Calculated properties

When the (001) surface of orthorhombic PtSi (space group Pnma) (11.8 Å film) is calculated with DFT (PBEsol), the average nearest-neighbor distance is 2.405 Å, the slab thickness between the outermost nuclei is 10.85 Å and the closest atom–atom distance is 2.366 Å.
We ran DFT (PBEsol) on the (010) surface of WMo (space group Cmmm) (11.1 Å film) and found that its average nearest-neighbor distance is 2.663 Å, its slab thickness between the outermost nuclei is 8.732 Å and its closest atom–atom distance is 2.646 Å.